Simulation summary

Crystal	Space group	Case	Method	Theoretical energy band gap [eV]
NaYOsH6	F-43m	at 8 GPa	HSE	4.25